Crystal & Space group & System & Theory & Remark & Substitutional energy [eV] \\
\hline
Sc$_8$GeAs$_5$ & I-4, No. 82 & Nb replacing Sc (site 2 of 2), substitution level 1/16 & PET-MAD-S 1.6 (machine-learned potential) & - & 1.39 \\
K$_2$ScTlCl$_6$ & R3, No. 146 & Sr replacing K (site 1 of 2), substitution level 1/8 & HSE06 & doubtful: it includes the strain energy of another functional's geometry & 0.17 \\
ordered KCaP$_{0.5}$As$_{0.5}$ & P4mm, No. 99 & S replacing As, substitution level 1/4 & r2SCAN & - & -0.39 \\
L12 FePd3 & Pm-3m & Ag substituting for Fe, 1 in 8 & r2SCAN & - & 0.34 \\
Zn2SiO4 & I-42d & As substituting for Zn, 1 in 8 & r2SCAN & doubtful: the cell isn't fully relaxed & 4.38 \\
FeCo$_3$Si$_4$ & R3, No. 146 & Ge replacing Si (next to 6 Co, 1 Fe and 6 Si), substitution level 1/16 & HSE06 & doubtful & 0.96 \\
GaAlNSb & Cc, No. 9 & O replacing N, substitution level 1/8 & HSE06 & - & -1.77 \\
c-Si & - & Br substitutional, substitution level 1/54 & LDA & doubtful: it includes the strain energy of another functional's geometry & 1.71 \\